At the HSE06 (partly with r2SCAN force constants) + T-matrix and Boltzmann transport level, a Mn<sub>Al</sub> center in 2H-aluminium nitride (charge state 0, 4 unpaired spins, isotropic average) (remark: the same calculation in r2SCAN missed its lab check; leaves out scattering by the defect's spin or reorientation) shows a phononic thermal conductivity at room temperature with 1 × 10¹⁷ defects per cubic centimeter of 339 W m-1 K-1, a k<sub>L</sub> (300 K, defect conc. 1e18 cm⁻³) of 330 W m-1 K-1, a phononic thermal conductivity at room temperature with 1 × 10¹⁹ defects per cubic centimetre of 275 W m-1 K-1, a lattice thermal conductivity (LTC) with 1 × 10^20 defects/cm^3 at room temperature of 149 W m-1 K-1 and a κ<sub>ph</sub> (T = 300 K, n<sub>def</sub> = 1 × 10²¹ cm⁻³) of 50.6 W m-1 K-1.
According to PBEsol (partly with r2SCAN force constants) + T-matrix and Boltzmann transport, a H<sub>C</sub> center in 3C-carborundum (net charge +1, off-centre H in the optimised geometry, akin to an interstitial with an adjacent vacancy, scattering by mobile carriers omitted) (remark: the same calculation in r2SCAN missed its lab check on dopants that give free carriers; the defect's scattering is probably a little low; may not be converged in the phonon mesh; rough, as it's largely extrapolated to long waves; from a small supercell, whose images affect the defect strongly) has a κ<sub>ph</sub> (T = 300 K, n<sub>def</sub> = 1 × 10²¹ cm⁻³) of 58.3 W m-1 K-1.
According to HSE06 (partly with r2SCAN force constants) + T-matrix and Boltzmann transport, a vacancy on Zn's site in IGZO in R3m (ordered approximant, net defect charge -2 e, 1×10²⁶ defects/m³, e-ph scattering omitted) (remark: the same calculation in r2SCAN missed its lab check on dopants that give free carriers; the defect's scattering is probably a little low; the real, disordered material conducts heat much less well; a lower structure may have been missed; this charge state may not be the stable one) has a κ<sub>lat</sub> perpendicular to c at room temperature of 20.6 W m-1 K-1 and a c-axis lattice thermal conductivity κ<sub>L</sub> at room temperature of 15.7 W m-1 K-1.
At the HSE06 (partly with r2SCAN force constants) + T-matrix and Boltzmann transport level, a vacancy on O's site in β-gallium sesquioxide in C2/m (orientation-averaged, 1×10²⁰ cm⁻³ neutral defects on three-coordinate oxygen sites bonded to two octahedral gallium atoms) (remark: the same calculation in r2SCAN missed its lab check; a lower structure may have been missed; this charge state may not be the stable one) shows a 300 K lattice thermal conductivity with phonon MFPs boundary-limited to 20 nm of 5.14 W m-1 K-1, a 300 K lattice thermal conductivity with phonon MFPs boundary-limited to 100 nm of 7.84 W m-1 K-1 and a 300 K lattice thermal conductivity with phonon MFPs boundary-limited to 1000 nm of 11.2 W m-1 K-1.
According to PBEsol (partly with r2SCAN force constants) + T-matrix and Boltzmann transport, a Nb<sub>Si</sub> center in β-trisilicon tetranitride (q = +1, w/o free-carrier scattering, directional avg.) (remark: the same calculation in r2SCAN missed its lab check on dopants that give free carriers; the defect's scattering is probably a little low; may not be converged in the phonon mesh; this method makes the pure crystal's conductivity far too high) has a phononic thermal conductivity at room temperature with 1 × 10¹⁷ defects per cubic centimeter of 162 W m-1 K-1, a k<sub>L</sub> (300 K, defect conc. 1e18 cm⁻³) of 157 W m-1 K-1, a phononic thermal conductivity at room temperature with 1 × 10¹⁹ defects per cubic centimetre of 128 W m-1 K-1 and a lattice thermal conductivity (LTC) with 1 × 10^20 defects/cm^3 at room temperature of 64.1 W m-1 K-1.
According to HSE06 (partly with r2SCAN force constants) + T-matrix and Boltzmann transport, W on Si's site in zinc-blende GeSi in F-43m (ordered model, neutral, 2 unpaired electrons) (remark: the same calculation in r2SCAN missed its lab check; leaves out scattering by the defect's spin or reorientation; from a small supercell, whose images affect the defect strongly; the real, disordered material conducts heat much less well) has a phononic thermal conductivity at room temperature with 1 × 10¹⁷ defects per cubic centimeter of 130 W m-1 K-1, a k<sub>L</sub> (300 K, defect conc. 1e18 cm⁻³) of 117 W m-1 K-1, a phononic thermal conductivity at room temperature with 1 × 10¹⁹ defects per cubic centimetre of 81.6 W m-1 K-1, a lattice thermal conductivity (LTC) with 1 × 10^20 defects/cm^3 at room temperature of 37.2 W m-1 K-1 and a κ<sub>ph</sub> (T = 300 K, n<sub>def</sub> = 1 × 10²¹ cm⁻³) of 12.7 W m-1 K-1.
According to HSE06 (partly with r2SCAN force constants) + T-matrix and Boltzmann transport, a N<sub>i</sub> center in cubic diamond (carbon) (q = +1, without phonon-carrier scattering) (remark: the same calculation in r2SCAN missed its lab check on dopants that give free carriers; rough, as it's largely extrapolated to long waves; from a small supercell, whose images affect the defect strongly) has a κ<sub>ph</sub> (T = 300 K, n<sub>def</sub> = 1 × 10²¹ cm⁻³) of 180 W m-1 K-1.
According to PBEsol (partly with r2SCAN force constants) + T-matrix and Boltzmann transport, a Mn<sub>Al</sub> center in α-aluminum(III) oxide (charge state +1, 3 unpaired electrons, free-carrier scattering neglected, defect concentration 1 × 10²⁰ cm⁻³, directionally averaged) (remark: the same calculation in r2SCAN missed its lab check on dopants that give free carriers; the defect's scattering is probably a little low; leaves out scattering by the defect's spin or reorientation) has a κ<sub>L</sub> (300 K, defect IFC perturbation only) of 35.0 W m-1 K-1.